First-principles data

According to r²SCAN+rVV10, the CaO(100)/Rb2Se(111) interface has a work of separation of 0.239 J/m², a shortest distance across of 2.96 Å and an interface dipole of 0.870 eV.